Computed values

Q: What does DFT (r2SCAN) give for the As1 Sc2(001) surface [P4/nmm] (14.8 Å slab)?
A: The mean distance to the nearest neighbour is 2.804 Å, the distance between the film's outermost nuclei is 12.47 Å and the shortest distance between two atoms is 2.748 Å.